First-principles data

When the reaction Mo(CO)6 → Mo(CO)5* + CO at a full inhibitor layer of butyltrihydroxysilane (bound by Si(nBu)(OH)3 + NH2* → SiC4H11O3* + NH3; 3.4 per nm²) on amorphous Si3N4 with 4.3 NH2 and 4.3 NH per 100 Å² of surface (lateral cell area 1.16 nm², under 10 Pa of gas) is calculated with transition-state theory on optB88-vdW//r2SCAN+rVV10 (remark: not checked against measurements; from a constrained structure, not a true saddle; its edge-sharing tetrahedra may be unusually reactive; one patch of a glass that a learned potential made; the final products' energy is unknown; the slab has a lower form; with estimated vibrations), the log10 of net reaction events per site per second at 150 °C, disregarding competing reactions is -44.6, the log10 of net reaction events per site per second at 250 °C, disregarding competing reactions is -36.2 and the log10 of net reaction events per site per second at 350 °C, disregarding competing reactions is -30.4.
We ran transition-state theory on rev-vdW-DF2//r2SCAN+rVV10 on the reaction O-H* + HfCl4 → O-HfCl3* + HCl at a full inhibitor layer of butyltrihydroxysilane (bound by Si(nBu)(OH)3 + H* → SiC4H11O2* + H2O; 2.8 per nm²), less one molecule per cell, on amorphous SiO2 surface with an OH density of 4.1 nm⁻² (lateral cell area 1.45 nm², under 10 Pa of gas) (remark: not checked against measurements; one patch of a glass that a learned potential made; the slab has a lower form; the top may be a constrained point on the way into the layer; with estimated vibrations) and found that its log10 of net reaction events per site per second at 150 °C, disregarding competing reactions is 4.2, its log10 of net reaction events per site per second at 250 °C, disregarding competing reactions is 4.1 and its log10 of net reaction events per site per second at 350 °C, disregarding competing reactions is 4.1.
When the reaction Ru(tmm)(CO)3 → Ru(tmm)(CO)2* + CO* (Ru(tmm)(CO)3 = tricarbonyl(trimethylenemethane)ruthenium) at a full inhibitor layer of butanal (bound by butanal → C4H7O* + ½ H2; 3.8 per nm²), less one molecule per cell, on clean Ru(0001) surface (lateral cell area 1.57 nm², under 10 Pa of gas) is calculated with transition-state theory on rev-vdW-DF2//r2SCAN+rVV10 (remark: not checked against measurements; from a constrained structure, not a true saddle; the inhibitors move aside, over an unknown barrier; the top may be a constrained point on the way into the layer; with estimated vibrations), the log10 of net reaction events per site per second at 150 °C, disregarding competing reactions is -4.4, the log10 of net reaction events per site per second at 250 °C, disregarding competing reactions is -3.7 and the log10 of net reaction events per site per second at 350 °C, disregarding competing reactions is -3.5.
We ran transition-state theory on HSE06-D3(BJ)//r2SCAN+rVV10 on the reaction O-[C5H13O2Si]* + HfCp2Me2 → O-Hf(C5H5)2Me* + [C5H13O2Si]Me* (HfCp2Me2 = bis(cyclopentadienyl)dimethylhafnium) at a full inhibitor layer of trimethoxy(propyl)silane (bound by Si(nPr)(OMe)3 + H* → SiC5H13O2* + CH4O; 2.5 per nm²), less one molecule per cell, on amorphous HfO2 surface with an OH density of 6.7 nm⁻² (lateral cell area 1.19 nm², under 10 Pa of gas) (remark: not checked against measurements; an unconfirmed saddle; one patch of a glass that a learned potential made; the product can fall back, so it assumes a further step that takes 1 s; with estimated vibrations) and found that its log10 of net reaction events per site per second at 150 °C, disregarding competing reactions is -17.6, its log10 of net reaction events per site per second at 250 °C, disregarding competing reactions is -14.7 and its log10 of net reaction events per site per second at 350 °C, disregarding competing reactions is -13.3.
We ran transition-state theory on rev-vdW-DF2//r2SCAN+rVV10 on the reaction [C2H3O2]* + Hf(NMe2)4 → NMe2* + [C2H3O2]Hf(NMe2)3* (Hf(NMe2)4 = tetrakis(dimethylamido)hafnium) at a full inhibitor layer of acetic acid (bound by AcOH → C2H3O2* + ½ H2; 7.4 per nm²) on clean W(110) surface (lateral cell area 1.48 nm², under 10 Pa of gas) (remark: not checked against measurements; from a constrained structure, not a true saddle; the final products' energy is unknown; with estimated vibrations) and found that its log10 of net reaction events per site per second at 150 °C, disregarding competing reactions is -94.0, its log10 of net reaction events per site per second at 250 °C, disregarding competing reactions is -77.3 and its log10 of net reaction events per site per second at 350 °C, disregarding competing reactions is -66.0.